Calculated properties

InGaZnO4 in the amorphous phase, O atom (neighbours Ga at 1.84 Å (which has 4 O), In at 2.17 Å (6 O), In at 2.21 Å (4 O); 2.61 Å from the defect) at an O vacancy (charge +1; the missing O was bonded to 3 In and 1 Ga; nearest metals In at 2.0 Å, In at 2.1 Å, In at 2.4 Å, Ga at 2.4 Å and Ga at 2.9 Å) by LAK on r2SCAN geometries (remark: not checked against measurements; a learned potential made the glass; this form is never the stable one in HSE06) -> isotropic hyperfine interaction constant of the ¹⁷O nucleus -56.3 MHz, smallest-magnitude ¹⁷O A-tensor principal component -46.7 MHz, intermediate-magnitude ¹⁷O A-tensor principal component -47.0 MHz, ¹⁷O hyperfine tensor eigenvalue of greatest magnitude -75.3 MHz